First-principles data

Compound, Space group, Method, Remark, Result
BaThSiO5, P21/c, HSE06 hybrid DFT, -, computed least direct gap 5.91 eV
Pr2SeS2, "Pnma, No. 62", HSE06 hybrid DFT, 4f levels left out, computed least direct gap 1.18 eV; computed band gap with spin-orbit coupling 1.13 eV
Bi2P3N7, "P-42_1m, No. 113", HSE06 hybrid DFT, -, computed least direct gap 3.52 eV; computed band gap with spin-orbit coupling 2.51 eV
BiSbO2S, "P2_1, No. 4", r2SCAN meta-GGA, -, computed least direct gap 2.43 eV